First-principles data

Within DFT-PBEsol, MoCrC₂ [P6₃/mmc] is found to have a D(E) averaged from about 0.4 eV below to about 0.4 eV above EF of 0.561 states/eV per atom.

Ruthenium on the indium site (6-fold site) in Pt₂In₃ [P3̄m1] (1/18 substitution) was studied in DFT-PBEsol, where its D(E) averaged from about 0.4 eV below to about 0.4 eV above EF equals 0.412 states/eV per atom.

A neutral indium-site vacancy (6-fold site) in In₃Ga₃S₈ [Imm2] (28-atom simulation cell) was studied in HISS, where its D(E) averaged from about 0.4 eV below to about 0.4 eV above EF equals 0.095 states/eV per atom.

A neutral gold-site vacancy in Pd₂AuAgSn₄ [P3̄m1] (32-atom simulation cell) was studied in HSEsol, where its D(E) averaged from about 0.4 eV below to about 0.4 eV above EF equals 0.359 states/eV per atom.